Calculated properties

Q: What does r2SCAN give for a silicon substitutional on zirconium (SiZr) in HfZrO$_{4}$ [P2$_{1}$] (ordered alloy)?
A: The d$_{NN}$(Si–O) at q = 0 is 1.74 Å, the off-center displacement of Si (charge state 0) is 0.26 Å, the d$_{NN}$(Si–O) at q = -1 is 1.69 Å, the off-center displacement of Si (charge state -1) is 0.58 Å, the d$_{NN}$(Si–O) at q = -2 is 1.76 Å and the off-center displacement of Si (charge state -2) is 0.49 Å.